[ωB97M-V with measured sublimation enthalpies and rev-vdW-DF2's formation energy of the solid] reaction Co(tmeda)Cl2(g) + 3 AlH(CH3)2(g) → CoAl(s) + 2 AlH(CH3)Cl(g) + 4 C2H4(g) + 2 HCN(g) + 11/2 H2(g), tmeda: tetramethylethylenediamine (remark: this method missed its lab check): heat of reaction at 298 K (ΔH) = 3.83 eV